{"formula": "Ba2Sr3Nb4O15", "sg": "P3m1", "xc": "PBEsol", "remark": "doubtful: the cell and its end members may not have kept one structure", "energy of mixing ΔE_mix (reference states: Ba5Nb4O15 and Sr5Nb4O15, both in space group P-3m1) [meV atom⁻¹]": 2.904}